Within SevenNet-0 (machine-learned potential), monoclinic Ag2Ba2Se3 (space group C2/m) is found to have a G_H of 14.27 GPa, a VRH Young's modulus of 37.91 GPa, a ν_H of 0.328, a longitudinal sound speed in the polycrystalline material of 3.079 km s⁻¹, a v_t (polycrystal) of 1.558 km s⁻¹ and a Debye temperature derived from elastic moduli of 168.6 K.

Within SevenNet-l3i5 (machine-learned potential), tetragonal CuAu4Ni (space group P4/mmm) is found to have a G_H of 10.54 GPa, a VRH Young's modulus of 30.67 GPa, an elastic stiffness c11 of 123.9 GPa, an elastic stiffness c12 of 116.8 GPa, an elastic stiffness c13 of 110.7 GPa and an elastic stiffness c33 of 111.6 GPa.

Within PET-OMat-S (machine-learned potential), Ca3MoO6 (space group R-3) is found to have a G_H of 48.30 GPa, a VRH Young's modulus of 125.7 GPa, an elastic stiffness c11 of 183.5 GPa, an elastic stiffness c12 of 65.69 GPa, an elastic stiffness c13 of 75.76 GPa and an elastic stiffness c33 of 147.2 GPa.

BiTeF (space group P63mc) was studied in PET-MAD-S 1.6 (machine-learned potential), where its G_H equals 9.80 GPa, its VRH Young's modulus equals 26.08 GPa, its elastic stiffness c11 equals 74.43 GPa, its elastic stiffness c12 equals 27.74 GPa, its elastic stiffness c13 equals 12.25 GPa and its elastic stiffness c33 equals 23.02 GPa.